Simulation summary

DD-RSH-CAM gives Pt on Al's site in wurtzite AlN (P63mc) a minimum Pt–N interatomic distance in charge state 0 of 2.08 Å, an off-center displacement of Pt (charge state 0) of 0.02 Å, a minimum Pt–N interatomic distance in charge state -1 of 2.12 Å, an off-center displacement of Pt (charge state -1) of 0.13 Å, a minimum Pt–N interatomic distance in charge state -2 of 2.07 Å and an off-center displacement of Pt (charge state -2) of 0.42 Å.
ωB97X-D3(BJ) predicts that gaseous ZnCl2(AsH3)⁺ (doublet, in loosely held pieces, cation of: (arsine)dichlorozinc) (remark: DFT may falsely share the charge between the ion's pieces) has a charge on the Zn atom from Hirshfeld population analysis (HPA) of 0.63 e, a minimum Hirshfeld charge on a single Cl atom of -0.20 e, a highest Hirshfeld charge on any Cl atom of -0.10 e, a Hirshfeld spin population on the Zn atom of 0.01, a lowest spin population on an individual chlorine atom from Hirshfeld analysis of 0.00 and a max. Hirshfeld spin on any one Cl atom of 0.23.
r²SCAN with HSE06 band edges + a hydrogenic model with r²SCAN's band mass gives K_i in wurtzite GaN (in the growth that favours it most, with chemical potentials relative to the elements of -0.18 eV for K) (remark: a lower state may be missing; not checked against measurements) a charge-state 0 formation energy (E_F at the VB maximum) of 9.11 eV.
r²SCAN-D4//ωB97X-D3(BJ) predicts that H⁺ fragment ion production via e⁻ + AcOH → CH2C(O)OH + H⁺ + 2e⁻ in the gas phase (parent molecule: acetic acid) has a thermochemical threshold E_th(0 K) of 17.57 eV.
PBEsol predicts that polar orthorhombic (Pca21) HfO2 ((011) film at -2% biaxial strain, single domain, axis 1 the long one and 3 along the polarization as counted from fluorite) (remark: not checked against measurements) has an e33 of -1.37 C/m2, an e31 of -0.96 C/m2, an e32 of -1.23 C/m2, an e15 of -0.03 C/m2 and an e24 of 0.84 C/m2.
RPBE//rev-vdW-DF2 predicts that the reaction HCl* → Cl* + H* on Mo(110) precovered with 8.0 N per nm² (1.12 nm² cell) (remark: not checked against measurements; an adsorbed state may be short-lived) has a Δ_rE for separately adsorbed species of -0.63 eV.
rev-vdW-DF2//r²SCAN+rVV10 predicts that the vacancy left by removing a top Al atom (originally bonded to 5 F) and 3 F on α-AlF3(01-12) at the pentacoordinated surface site (1.92 nm² cell) (remark: not checked against measurements) has a change in energy once the other metal atoms can change sites of -0.35 eV.
HSE06-D3//r²SCAN+rVV10 predicts that CO adsorbed on the clean α-MoO3(010) surface (coverage 0.77 per nm², intact) (remark: electrons probably enter the slab's conduction band, so it's sensitive to the cell and method; at best metastable, as a reacted form is lower in r2SCAN+rVV10; a bond of the surface opens) has an adsorbate binding energy E_b (more negative = stronger binding) of -0.12 eV.